Computed values

According to r2SCAN, an O atom (bonded to 2 In and 1 Ga; 2.86 Å from the defect) at interstitial H (charge -1; as a hydroxyl; nearest metals In at 2.6 Å, In at 2.6 Å, Ga at 2.7 Å, Ga at 2.8 Å and In at 2.8 Å) in low-density non-crystalline InGaZnO$_4$ (mass density 5.24 g/cm³) (remark: not checked against measurements; a learned potential made the glass; metals trap two of the electrons, and in HSE06 such forms are almost never as stable as charge +1; without the cell's charged background, about 0.2 eV higher per unit of positive charge; with the core hole its sign may differ) has an initial-state O 1s binding-energy shift (relative to its element's mean in the defect-free film) of 0.34 eV and an initial-state O 1s binding-energy shift (relative to the same atom without the defect) of -0.13 eV. According to r2SCAN, an O atom (bonded to 4 In; 3.02 Å from the defect) at interstitial H (charge +1; as a hydroxyl; nearest metals Zn at 2.5 Å, In at 2.6 Å, In at 2.7 Å, In at 2.9 Å and In at 3.2 Å) in a-InGaZnO (In:Ga:Zn = 2:1:1) (remark: not checked against measurements; a learned potential made the glass; without the cell's charged background, about 0.2 eV higher per unit of positive charge; with the core hole its sign may differ) has an initial-state O 1s binding-energy shift (relative to its element's mean in the defect-free film) of -0.61 eV and an initial-state O 1s binding-energy shift (relative to the same atom without the defect) of 0.00 eV. At the r2SCAN level, an O atom (bonded to 3 In and 1 Zn; 3.94 Å from the defect) at interstitial H (charge -1; as a hydroxyl; nearest metals Zn at 2.4 Å, Zn at 2.5 Å, Zn at 2.8 Å, In at 2.9 Å and Ga at 2.9 Å) in amorphous In-Ga-Zn oxide (In:Ga:Zn = 1:3:2) (remark: not checked against measurements; a learned potential made the glass; metals trap two of the electrons, and in HSE06 such forms are almost never as stable as charge +1; without the cell's charged background, about 0.2 eV higher per unit of positive charge; with the core hole its sign may differ) shows an initial-state O 1s binding-energy shift (relative to its element's mean in the defect-free film) of -0.45 eV and an initial-state O 1s binding-energy shift (relative to the same atom without the defect) of -0.56 eV. According to r2SCAN, an O atom (bonded to 3 In and 1 Zn; 4.00 Å from the defect) at an O vacancy (charge +2; the missing O was bonded to 2 In and 1 Ga; nearest metals In at 2.2 Å, In at 2.5 Å, Ga at 3.0 Å, Ga at 3.1 Å and In at 3.3 Å) in amorphous In-Ga-Zn oxide (In:Ga:Zn = 3:1:2) (remark: not checked against measurements; a learned potential made the glass; includes a lasting rearrangement of the glass; without the cell's charged background, about 0.2 eV higher per unit of positive charge; with the core hole its sign may differ) has an initial-state O 1s binding-energy shift (relative to its element's mean in the defect-free film) of 0.06 eV and an initial-state O 1s binding-energy shift (relative to the same atom without the defect) of 0.05 eV. At the r2SCAN level, an O atom (bonded to 2 Ga and 1 Zn; 3.10 Å from the defect) at interstitial H (charge -1; as H on metal; nearest metals Zn at 1.6 Å, Ga at 2.4 Å, Zn at 2.8 Å, Zn at 2.9 Å and Zn at 3.0 Å) in amorphous In-Ga-Zn oxide (In:Ga:Zn = 1:3:6) (remark: not checked against measurements; a learned potential made the glass; usually not the lowest form at this charge; without the cell's charged background, about 0.2 eV higher per unit of positive charge; with the core hole its sign may differ) shows an initial-state O 1s binding-energy shift (relative to its element's mean in the defect-free film) of 0.17 eV and an initial-state O 1s binding-energy shift (relative to the same atom without the defect) of 0.10 eV. According to r2SCAN, an O atom (bonded to 2 In and 1 Ga; to 3 In and 1 Ga without the defect; 2.61 Å from the defect) at interstitial H (charge -1; as H on metal; nearest metals Zn at 1.7 Å, In at 2.1 Å, Ga at 2.2 Å, In at 3.2 Å and In at 3.7 Å) in amorphous In-Ga-Zn oxide (In:Ga:Zn = 4:1:1) (remark: not checked against measurements; a learned potential made the glass; usually not the lowest form at this charge; includes a lasting rearrangement of the glass; without the cell's charged background, about 0.2 eV higher per unit of positive charge; with the core hole its sign may differ) has an initial-state O 1s binding-energy shift (relative to its element's mean in the defect-free film) of -0.12 eV and an initial-state O 1s binding-energy shift (relative to the same atom without the defect) of -0.10 eV. According to r2SCAN, an O atom (bonded to 2 In and 1 Ga; 3.58 Å from the defect) at interstitial H (charge +1; as a hydroxyl; nearest metals In at 2.6 Å, In at 2.7 Å, In at 2.8 Å, In at 2.9 Å and In at 3.0 Å) in amorphous indium gallium oxide with an atomic In:Ga ratio of 3:1 (remark: not checked against measurements; a learned potential made the glass; includes a lasting rearrangement of the glass; without the cell's charged background, about 0.2 eV higher per unit of positive charge; with the core hole its sign may differ) has an initial-state O 1s binding-energy shift (relative to its element's mean in the defect-free film) of 0.04 eV and an initial-state O 1s binding-energy shift (relative to the same atom without the defect) of 0.00 eV. At the r2SCAN level, an O atom (bonded to 3 In; 3.43 Å from the defect) at an O vacancy holding one H (charge +1; as H on metal; the missing O was bonded to 4 In; nearest metals In at 2.1 Å, In at 2.2 Å, In at 2.8 Å, Zn at 3.2 Å and In at 3.2 Å) in amorphous indium zinc oxide with an atomic In:Zn ratio of 1:1 (remark: not checked against measurements; a learned potential made the glass; includes a lasting rearrangement of the glass; without the cell's charged background, about 0.2 eV higher per unit of positive charge; with the core hole its sign may differ) shows an initial-state O 1s binding-energy shift (relative to its element's mean in the defect-free film) of -0.30 eV and an initial-state O 1s binding-energy shift (relative to the same atom without the defect) of -0.25 eV. According to r2SCAN, an O atom (bonded to 5 In; to 4 In without the defect; 2.51 Å from the defect) at an O vacancy holding one H (charge +1; as H on metal; the missing O was bonded to 4 In; nearest metals In at 1.8 Å, In at 2.6 Å, In at 2.6 Å, In at 3.6 Å and In at 3.6 Å) in amorphous In2O3 (remark: not checked against measurements; a learned potential made the glass; includes a lasting rearrangement of the glass; without the cell's charged background, about 0.2 eV higher per unit of positive charge; with the core hole its sign may differ) has an initial-state O 1s binding-energy shift (relative to its element's mean in the defect-free film) of -0.17 eV and an initial-state O 1s binding-energy shift (relative to the same atom without the defect) of 0.55 eV. At the r2SCAN level, an O atom (bonded to 3 In and 1 Ga; 3.97 Å from the defect) at interstitial H (charge +1; as a hydroxyl; nearest metals Ga at 2.4 Å, In at 2.4 Å, In at 2.7 Å, Zn at 2.8 Å and Zn at 3.0 Å) in amorphous In-Ga-Zn oxide (In:Ga:Zn = 2:1:2) (remark: not checked against measurements; a learned potential made the glass; without the cell's charged background, about 0.2 eV higher per unit of positive charge; with the core hole its sign may differ) shows an initial-state O 1s binding-energy shift (relative to its element's mean in the defect-free film) of 0.23 eV and an initial-state O 1s binding-energy shift (relative to the same atom without the defect) of 0.10 eV. At the r2SCAN level, an O atom (bonded to 2 In and 1 Ga; 3.08 Å from the defect) at an O vacancy (charge +2; the missing O was bonded to 1 In and 2 Ga; nearest metals In at 1.8 Å, Ga at 1.9 Å, Ga at 2.2 Å, Ga at 3.5 Å and Zn at 3.7 Å) in a-InGaZnO (In:Ga:Zn = 1:2:1) (remark: not checked against measurements; a learned potential made the glass; includes a lasting rearrangement of the glass; without the cell's charged background, about 0.2 eV higher per unit of positive charge; with the core hole its sign may differ) shows an initial-state O 1s binding-energy shift (relative to its element's mean in the defect-free film) of -0.38 eV and an initial-state O 1s binding-energy shift (relative to the same atom without the defect) of -0.26 eV. At the r2SCAN level, an O atom (bonded to 2 In and 1 Ga; 3.55 Å from the defect) at an O vacancy (charge +2; the missing O was bonded to 2 In and 1 Zn; nearest metals In at 2.6 Å, In at 2.6 Å, Zn at 2.9 Å, Ga at 3.1 Å and In at 3.5 Å) in amorphous In-Ga-Zn oxide (In:Ga:Zn = 3:1:1) (remark: not checked against measurements; a learned potential made the glass; includes a lasting rearrangement of the glass; without the cell's charged background, about 0.2 eV higher per unit of positive charge; with the core hole its sign may differ) shows an initial-state O 1s binding-energy shift (relative to its element's mean in the defect-free film) of -0.26 eV and an initial-state O 1s binding-energy shift (relative to the same atom without the defect) of -0.23 eV. According to r2SCAN, an O atom (bonded to 4 Zn; 3.88 Å from the defect) at interstitial H (charge +1; as a hydroxyl; nearest metals Ga at 2.4 Å, Zn at 2.5 Å, Zn at 2.5 Å, Zn at 2.6 Å and Zn at 2.8 Å) in amorphous gallium zinc oxide with an atomic Ga:Zn ratio of 1:2 (remark: not checked against measurements; a learned potential made the glass; includes a lasting rearrangement of the glass; without the cell's charged background, about 0.2 eV higher per unit of positive charge; with the core hole its sign may differ) has an initial-state O 1s binding-energy shift (relative to its element's mean in the defect-free film) of -0.36 eV and an initial-state O 1s binding-energy shift (relative to the same atom without the defect) of 0.04 eV. At the r2SCAN level, an O atom (of a hydroxyl; neighbours Ga at 1.92 Å (which has 4 O), Zn at 2.01 Å (4 O), Zn at 2.18 Å (4 O); H at 0.985 Å; 0.98 Å from the defect) at interstitial H (charge +1; as a hydroxyl; nearest metals Ga at 2.4 Å, Zn at 2.5 Å, Ga at 2.7 Å, Ga at 2.8 Å and Zn at 2.8 Å) in amorphous gallium zinc oxide with an atomic Ga:Zn ratio of 2:1 (remark: not checked against measurements; a learned potential made the glass; without the cell's charged background, about 0.2 eV higher per unit of positive charge; with the core hole its sign may differ) shows an initial-state O 1s binding-energy shift (relative to its element's mean in the defect-free film) of 1.24 eV and an initial-state O 1s binding-energy shift (relative to the same atom without the defect) of 2.06 eV. At the r2SCAN level, an O atom (bonded to 3 In and 1 Zn; to 3 In without the defect; 3.03 Å from the defect) at an O vacancy holding one H (charge -1; as H on metal; the missing O was bonded to 1 In, 1 Ga and 2 Zn; nearest metals Zn at 1.6 Å, In at 2.0 Å, In at 2.2 Å, Zn at 2.3 Å and Ga at 3.0 Å) in a-InGaZnO (In:Ga:Zn = 4:2:3) (remark: not checked against measurements; a learned potential made the glass; it may ionize in a larger cell; metals trap two of the electrons, and in HSE06 such forms are almost never as stable as charge +1; without the cell's charged background, about 0.2 eV higher per unit of positive charge; with the core hole its sign may differ) shows an initial-state O 1s binding-energy shift (relative to its element's mean in the defect-free film) of 0.22 eV and an initial-state O 1s binding-energy shift (relative to the same atom without the defect) of 0.47 eV.